Formula & Symmetry & Case & Method & Remark & Formation energy relative to that of another arrangement of the same pair [eV] \\
\hline
lithium aluminide & Fd$\bar{3}$m & defect pair of the N interstitial and a Li vacancy (N$_{\mathrm{i}}$–V$_{\mathrm{Li}}$), in a hole beside the vacant site & RPBE & not checked against measurements; may not be converged with the cell's size & -0.39 \\